Computed values

alpha-quartz silica, Ga_Si–Ga_Si pair, charge -1, spin 1/2, about C1 symmetry, nucleus: Ga with 4 O at 1.77 to 1.92 Å, part of the defect, 1.92 Å from the atom with the most spin by HSE06 hybrid DFT (remark: the isotropic part lacks core polarization) → ⁶⁹Ga isotropic hyperfine coupling -67.6 MHz, axial hyperfine coupling constant b of ⁶⁹Ga (with A∥ = a + 2b) -1.41 MHz
protonolysis reaction GaH2(C2H5)(g) + H2(g) → GaH3(g) + C2H6(g) by ωB97X-D3(BJ) → Ga-H distance (new bond, first product) 1.57 Å, Mayer bond index for the Ga-H bond formed in the first product 0.96, Ga Hirshfeld charge (first product) 0.40 e, length of the newly formed H–C bond in the second product 1.10 Å, Mayer bond order (MBO) of the newly formed H–C bond in the second product 0.98
freestanding ZrO2 membrane with (001) faces and 3 cation layers, derived from the polar oIII polymorph (Pca2_1), bare slab, polar direction along c by HSE06 on r²SCAN+rVV10 geometries (remark: not checked against measurements; it may have no barrier to the lower form; only metastable) → vacuum level (VL) offset of the +P face with respect to the −P face -2.45 eV
titanium monosilicide (100) (space group Pnma), FeB-type structure, axes b < c < a, 19.5 Å slab, with a stepped cut in a cell of 4.99 × 7.26 Å, on one of the slab's two faces, for the outermost Ti atom by r2SCAN meta-GGA (remark: r2SCAN probably overstates the clean faces' magnetism) → q_Bader 1.08 e, closest Ti-Si contact 2.523 Å, magnetic moment on the atom 0.69 μB
amorphous oxide with a metal composition of In:Ga:Zn = 1:3:2, Ga atom (neighbours O at 1.84, 1.87, 1.89 and 2.09 Å; H at 1.77 Å; nearest metal Zn at 2.93 Å; 1.77 Å from the defect) at interstitial H (charge -1; as H on metal; nearest metals Ga at 1.8 Å, In at 1.9 Å, Ga at 3.1 Å, Ga at 3.3 Å and Ga at 3.3 Å) by HSE06 ΔSCF on r²SCAN geometries (remark: not checked against measurements; a learned potential made the glass; usually not the lowest form at this charge; includes a lasting rearrangement of the glass; without the cell's charged background, about 0.2 eV higher per unit of positive charge) → Ga 2p core-level binding energy shift relative to the Ga average in the defect-free film 0.05 eV
zinc-blende gallium phosphide (space group F-43m), Ga_i, total magnetization (μB): 0 for q = +3, 1 for q = +2 by DD-r²SCAN (remark: such values missed their lab check) → lattice relaxation energy in charge state +3, starting from the relaxed structure of charge state +2 0.13 eV, Huang–Rhys S of the final charge state +3 after a vertical transition at the geometry of charge state +2 4.3, effective phonon frequency ħΩ for charge state +3 in the +3/+2 configuration coordinate diagram 29 meV, lattice relaxation energy in charge state +2, starting from the relaxed structure of charge state +3 0.13 eV, Huang–Rhys S of the final charge state +2 after a vertical transition at the geometry of charge state +3 4.0, effective phonon frequency ħΩ for charge state +2 in the +3/+2 configuration coordinate diagram 30 meV
reaction of SiF3-N(SiH3)2 (Si3N4 cluster model) with two HF in water to break the Si–N bond, associative mechanism, not the lowest pathway located, 3 additional explicit waters, preformed etchant complex at 1 mol/L by ωB97M-V/C-PCM//B3LYP-D4 (remark: this method missed its lab check; ωB97M-V's Si-N barriers are far below those from measured etch rates) → largest free energy barrier at 25 °C measured from the reactants or any preceding minimum 51.4 kJ mol⁻¹
the product complex of the gas-phase ligand exchange HfH2Cl2 + SiH4 → HfH3Cl + SiH3Cl, singlet by ωB97M-V//ωB97X-D3(BJ) (remark: not checked against measurements) → ΔH_298 with respect to the isolated reactants 100.7 kJ mol⁻¹
gaseous SnCl2(thf), name: dichloro(tetrahydrofuran)tin by binary-encounter-Bethe (BEB) theory on G0W0 levels//ωB97X-D3(BJ) (remark: not checked against measurements) → electron-impact TICS at 10 eV 0.181 Å², electron-impact TICS at 12 eV 1.20 Å², electron-impact TICS at 15 eV 4.21 Å², electron-impact TICS at 20 eV 9.58 Å², electron-impact TICS at 30 eV 17.1 Å², electron-impact TICS at 50 eV 22.8 Å²
W at the coincidence interface of Cu(111) with N-terminated TiN(111), one solute atom per 0.66 nm², matched at 4:3 surface cells, rotated by 30°, TiN strained by -2.4% and -2.4% by RPBE (remark: the same calculation in r2SCAN missed its lab check; an idealized interface, with no sites tried inside the TiN; the two sides sheared, so it depends on the coverage) → free-surface minus interface segregation energy per solute atom (Rice-Wang, negative = embrittling), with the solute on the Cu fracture surface 2.01 eV
Ru(0001) + 1/4 ML O (hcp hollows, 2×2), gain peak (mostly the symmetric C-H stretch of CH3 bonded to Ru) in the infrared difference spectrum (after less before, reacting groups only, field normal to the surface, 20 cm-1 line width) of the step InMe3 → InMe2* + Me*, supercell cross-section 1.0 nm² by r²SCAN+rVV10 (remark: such values missed their lab check in r2SCAN+rVV10; the product may have lower forms) → harmonic frequency 2935 cm-1
baddeleyite-type hafnia, Ca_Hf, charge -1, spin 1/2, about C1 symmetry, nucleus: Ca with 7 O at 2.20 to 2.41 Å, part of the defect, 2.28 Å from the atom with the most spin by HSE06 hybrid DFT (remark: this charge is never the stable one) → calcium-43 NQCC -1.74 MHz, asymmetry parameter η 0.49, integrated spin magnetization in the atom's Voronoi volume -0.002 electrons, s-projected spin magnetization within the atom's PAW sphere -0.001 electrons, integrated d spin density inside the atomic PAW sphere -0.002 electrons
V_Ga near the Al2O3/(110)-oriented In0.5Ga0.5As interface, 9.1 Å into the In0.5Ga0.5As from interface 2, lower (110) In0.5Ga0.5As surface against Al2O3, 4 As nearest neighbours by TASK (remark: one site in one model; a metastable level in HSE06; the same calculation in HSE06 missed its lab check) → (-1/-2) charge transition level above the VBM of In0.5Ga0.5As 0.13 eV, (-2/-3) charge transition level above the VBM of In0.5Ga0.5As 0.41 eV
silicon carbodiimide nitride (space group Aea2), Ru_C by G₀W₀@r²SCAN + r²SCAN relaxation energies (remark: less sure for a partly filled d or f shell; the carriers may be the host's own; a charge may not be stable; the host's gap may be too narrow; not converged with the cell's size; not checked against measurements) → (+1/+2) thermodynamic transition level above the valence band edge 0.60 eV, (-2/-1) thermodynamic transition level above the valence band edge 4.95 eV
amorphous Ga-Zn mixed oxide with a molar Ga-to-Zn ratio of 1:1, Ga atom (bonded to 5 O at 1.83 to 2.19 Å), melt-quench model no. 4, without defects by HSE06 on r²SCAN geometries (remark: such values missed their lab check; a learned potential made the glass) → ⁷¹Ga QCC (C_Q) -18.0 MHz
3C-silicon carbide, B_C–H_i pair, 3C polytype, charge +1, spin 1/2, about C2v symmetry, nucleus: C with 4 Si at 1.87 to 1.89 Å, 3.12 Å from the atom with the most spin, mean of 4 alike by DD-PBE0 on HSE06 geometries (remark: probably depends on the cell's size) → isotropic HFCC for ¹³C 1.67 MHz, b(¹³C) (where A∥ = a + 2b) 2.86 MHz, integrated spin magnetization in the atom's Voronoi volume 0.024 electrons
aqueous [YBr(H2O)7]²⁺, square antiprismatic, singlet by ωB97M-V/SMD//B3LYP-D4 with 12 explicit outer waters (remark: a species may have a lower form) → total intrinsic atomic orbital (IAO) charge on the outer waters 0.69 e
amorphous oxide with a metal composition of In:Ga:Zn = 2:3:1, In atom (with a share of the trapped electrons; neighbours O at 2.12, 2.19, 2.23 and 2.45 Å; nearest metal In at 2.75 Å; 2.91 Å from the defect) at interstitial H (charge -1; as a hydroxyl; nearest metals Ga at 2.5 Å, In at 2.7 Å, Ga at 2.9 Å, In at 2.9 Å and Ga at 3.1 Å) by r2SCAN meta-GGA (remark: not checked against measurements; a learned potential made the glass; metals trap two of the electrons, and in HSE06 such forms are almost never as stable as charge +1; without the cell's charged background, about 0.2 eV higher per unit of positive charge; with the core hole its sign may differ) → In 1s BE shift (initial state only) vs. mean In BE of the defect-free film -0.03 eV, initial-state ΔBE(In 1s) vs. the same atom without the defect 0.01 eV
wet-etch reaction in which NH2O⁻(aq) breaks the Si-Si bond of silicon native oxide modeled as a SiH(OSiH3)2-SiH3 cluster, associative pathway, 3 additional explicit waters, etchant concentration 1 mol/L by r²SCAN-D4/SMD//B3LYP-D4 (remark: this method missed its lab check; in ωB97M-V/SMD it lies below a neighboring minimum, so is no barrier from that side) → G_rel of the Si–O bond-forming, H-transfer transition state TS1 (25 °C, zero at separated reactants) 24.7 kJ mol⁻¹
Ni2Si (space group Pnma), free-standing 0.76 nm diameter [001] nanowire, 30 atoms per repeat, as Ni20Si10, 300 K, current along the wire by r2SCAN meta-GGA (remark: not checked against measurements; magnetic here, unlike the bulk, perhaps spuriously) → ballistic conductance 2.22 G₀, specific ballistic conductance Gb/A 0.378 ×10¹⁵ S/m², Sharvin conductance per unit area relative to the bulk value 0.625, σ/σ_bulk (same constant τ) 0.310, ratio of majority-spin to total ballistic conductance 49 %
gas-phase silylation Rh(hfac)(CO)2 + SiHCl3 → Rh(SiCl3)(CO)2 + Hhfac, Hhfac: hexafluoroacetylacetone (enol), hfac: hexafluoroacetylacetonate by PW6B95-D3(BJ)//ωB97X-D3(BJ) (remark: not checked against measurements) → singlet TS enthalpy at 298 K with respect to the isolated reactants (step 2 of 2) 94.2 kJ mol⁻¹
gaseous NbH2, name: niobium dihydride by binary-encounter-Bethe (BEB) theory on G0W0 levels//ωB97X-D3(BJ) (remark: not checked against measurements) → k_ion (Maxwellian electrons, kBT = 2 eV) 8.6e-16 m³/s, k_ion (Maxwellian electrons, kBT = 3 eV) 4.8e-15 m³/s, k_ion (Maxwellian electrons, kBT = 5 eV) 2.2e-14 m³/s, k_ion (Maxwellian electrons, kBT = 10 eV) 8e-14 m³/s
amorphous InGaZnO4, In atom (neighbours O at 2.11, 2.12, 2.19, 2.19 and 2.30 Å; nearest metal Zn at 3.09 Å; 4.18 Å from the defect) at an O vacancy with one H 2.7 Å away (charge 0; as H on metal; the missing O was bonded to 1 In, 1 Ga and 1 Zn; the metals nearest to the vacant site are In at 2.0 Å, Zn at 2.1 Å, Zn at 2.3 Å, Zn at 3.1 Å and In at 3.2 Å) by LAK on r²SCAN geometries (remark: not checked against measurements; a learned potential made the glass; the structure isn't a minimum in HSE06; it may ionize in a larger cell; the isotropic part lacks core polarization; this form is never the stable one in HSE06) → isotropic hyperfine constant A_iso of ¹¹⁵In 107 MHz, principal ¹¹⁵In hyperfine coupling constant of least magnitude 105 MHz, A_mid(¹¹⁵In) (hyperfine principal value of intermediate magnitude) 106 MHz, ¹¹⁵In hyperfine interaction along the principal axis of strongest coupling 108 MHz
amorphous oxide with a metal composition of In:Ga:Zn = 2:1:2, O atom (bonded to 3 In and 1 Zn; 3.79 Å from the defect) at an O vacancy holding one H (charge +1; as H on metal; the missing O was bonded to 1 In and 3 Zn; nearest metals Zn at 1.9 Å, Zn at 2.3 Å, Zn at 2.5 Å, In at 2.8 Å and Zn at 3.8 Å) by r2SCAN meta-GGA (remark: such values missed their lab check; a learned potential made the glass) → electric quadrupole coupling constant C_Q of the O-17 nucleus -2.41 MHz, electric field gradient asymmetry parameter 0.40